Compound	Symmetry	System	Method	Remark	Result
trigonal CTa2	P-3m1	dissolved Mg, rich limits set by the pure elements or spontaneous vacancies, ignoring other compounds	optB86b-vdW on r²SCAN geometries	the same calculation in r2SCAN missed its lab check	equilibrium Ea for Ta-vacancy-assisted diffusion from the ground-state site, Ta-rich 8.27 eV; equilibrium Ea for Ta-vacancy-assisted diffusion from the ground-state site, C-rich 7.27 eV
hexagonal NTa	P-62m	dissolved Hf, rich limits set by the pure elements or spontaneous vacancies, ignoring other compounds	RPBE on r²SCAN geometries	the same calculation in r2SCAN missed its lab check; may not be converged with the cell's size; this route is in doubt	equilibrium Ea for Ta-vacancy-assisted diffusion from the ground-state site, Ta-rich 5.75 eV; equilibrium Ea for Ta-vacancy-assisted diffusion from the ground-state site, N-rich 3.78 eV
hexagonal Si2Ta	P6222	dissolved Nb, rich limits set by the pure elements or spontaneous vacancies, ignoring other compounds	PBEsol on r²SCAN geometries	the same calculation in r2SCAN missed its lab check; this route is in doubt	equilibrium Ea for Ta-vacancy-assisted diffusion from the ground-state site, Ta-rich 8.85 eV; equilibrium Ea for Ta-vacancy-assisted diffusion from the ground-state site, Si-rich 7.10 eV